Calculated properties

Within RPBE, the Co-Cu compound Co₂Cu [P3̄m1, #164] is found to have a magnetic moment of 1.11 μB per atom.
Within r2SCAN, MoSeTe [P6̄m2, #187] is found to have an electron effective mass of 0.70 electron masses.
Within PBEsol, InLi₃O₂ (indium lithium oxide) [Cmce, #64] is found to have a density of 3.587 g/cm³, a mean distance to the nearest neighbour of 1.977 Å, a lattice constant a of 7.498 Å, a lattice constant b of 6.450 Å, a lattice constant c of 6.420 Å and a mean distance from the Li site to its 2 nearest neighbours of 1.938 Å.
ordered SnS₁.₂₅Se₀.₇₅ [R3m, #160] (+0.8% biaxial strain parallel to (0001)) was studied in LDA, where its energy relative to the unstrained cell equals 0.881 meV/atom and its mean in-plane stress, positive in tension equals 0.795 GPa.
the Cu-Pt compound CuPt [P4/mmm, #123] (pressure: 6 GPa) was studied in PBE, where its change in volume equals -2.901 %.
Within HSE06@PBE, wurtzite gallium mononitride [P6₃mc, #186] is found to have a computed band gap of 2.93 eV. In the lab, GaN (P63mc) shows a band gap of 3.4 eV (hexagonal).
Li₃NaNb₂O₁₂Ta₂ [Cm, #8] (-1.5% biaxial strain parallel to (001)) was studied in PBE, where its lattice constant a equals 13.27 Å, its lattice constant b equals 6.775 Å, its lattice constant c equals 7.772 Å, its density equals 4.395 g/cm³, its mean distance to the nearest neighbour equals 1.908 Å and its shortest distance from O to its first shell of neighbours equals 1.780 Å.
PbSi₃ (lead silicide) [P2/m, #10] was studied in r2SCAN, where its mean distance from the Pb site to its 4 nearest neighbours equals 2.679 Å.
Within PET-OMat-S (machine-learned potential), In₂AuSb₃ (indium gold antimonide) [Cm, #8] (chemically ordered, Cm) is found to have a volume of 34.2 Å³ per atom.
AlBNP [P6̄m2, #187] (under uniaxial strain of +1% in the [112̄0] direction) was studied in HSE06@PBE, where its computed band gap equals 0.46 eV.
RuCoNi₂Si₈ (ruthenium cobalt nickel silicide) [R3m, #160] (pressure: 6 GPa) was studied in PBEsol, where its density of states within about 0.4 eV of the Fermi level equals 0.258 states/eV per atom.
Within Stillinger-Weber (force field), ordered Cd₀.₅Zn₀.₅Se [P3m1, #156] is found to have a volume of 25.1 Å³ per atom.
Within LDA, Mn3GaN [Pm-3m] (+3.6% shear strain between [110] and [001]) is found to have a computed band gap of 0.00 eV.
TaNb₂VO₁₀ (tantalum niobium vanadium oxide) [Pm, #6] (pressure: 6 GPa) was studied in PET-OMAD-S (machine-learned potential), where its volume equals 12.0 Å³ per atom.
ordered SnS₁.₇₅Se₀.₂₅ [Cm, #8] (under uniaxial strain of +2% in the [001] direction) was studied in PBE+D3(BJ), where its longest distance from Se to its first shell of neighbours equals 2.723 Å and its mean transverse strain equals -0.596 %.
Within r2SCAN+D3(BJ), Se (elemental selenium) [P3₁21, #152] (+1.5% biaxial strain parallel to (0001)) is found to have an energy relative to the unstrained cell of -0.090 meV/atom and a mean in-plane stress, positive in tension of 0.306 GPa.